Computed values

Q: What does PET-MAD-S 1.6 (machine-learned potential) give for the (100) facet of Ca₂MgPdZn (space group Imm2) (6.5 Å thick film)?
A: The surface formation energy is 0.88 J m-2.

Task: estimate the DFT (LDA) result for the (111) surface of YSn3 (space group Pm-3m) (10.6 Å film).
Answer: surface formation energy 0.59 J m-2

Task: estimate the MACE-MPA-0+D3(BJ) (machine-learned potential) result for the (010) surface of InGa2N3 (space group Cm) (15.0 Å film).
Answer: surface formation energy 1.69 J m-2

Q: What does DFT-PBEsol give for the (0001) facet of LiFe₆Ge₄ (space group R-3m) (19.1 Å thick film)?
A: The surface formation energy is 1.74 J m-2.

Q: What does DFT-PBE give for the (100) facet of NaBiS₂ (space group Fdd2) (8.1 Å thick film)?
A: The surface formation energy is 0.28 J m-2.

Q: What does DFT-PBEsol give for the (010) surface of Ta2O5 (space group Pmmn) (19.7 Å film) (remark: doubtful: it includes the strain energy of another functional's geometry)?
A: The surface formation energy is 0.86 J m-2.

Q: What does DFT-r2SCAN give for the (110) surface of ThGe2 (space group I41/amd) (7.1 Å film)?
A: The surface formation energy is 0.89 J m-2.

Task: estimate the PET-OMat-S (machine-learned potential) result for the (11-20) facet of AlBN₂ (space group R3m) (7.2 Å thick film).
Answer: surface formation energy 1.15 J m-2

Task: estimate the PBE+rVV10L result for the (001) surface of Ta (space group Pm-3n) (3.3 Å film) (remark: doubtful: it includes the strain energy of another functional's geometry).
Answer: surface formation energy 2.99 J m-2
As measured, Ta (bcc, Im-3m) has a mean surface energy of 2.9 J/m² (value for 0 K).

Task: estimate the EAM (force field) result for the (100) surface of Ni2Cu5 (space group C2/m) (11.9 Å film).
Answer: surface formation energy 2.54 J m-2

Task: estimate the PBE+D3(BJ) result for the (100) facet of BaLa₂Cl₈ (space group C2/m) (4.2 Å thick film) (remark: doubtful: it includes the strain energy of another functional's geometry).
Answer: surface formation energy 0.44 J m-2

Task: estimate the DFT-PBE result for the (11-20) surface of SnPb3C2Ge2 (space group P3m1) (10.3 Å film).
Answer: surface formation energy 0.44 J m-2

Q: What does DFT-r2SCAN give for the (100) surface of SrCu2O3 (space group Pmmn) (8.0 Å film)?
A: The surface formation energy is 0.96 J m-2.

Task: estimate the PET-MAD-S 1.6+D3(BJ) (machine-learned potential) result for the (010) facet of Cd₄S₃Se (space group Cm) (4.2 Å thick film).
Answer: surface formation energy 0.46 J m-2

Task: estimate the DFT-PBEsol result for the (010) facet of GaPN₂O (space group Cm) (17.6 Å thick film).
Answer: surface formation energy 2.15 J m-2

Q: What does PET-MAD-S 1.6 (machine-learned potential) give for the (100) facet of Sr₂LaTaAs₄ (space group C2/m) (14.3 Å thick film)?
A: The surface formation energy is 1.29 J m-2.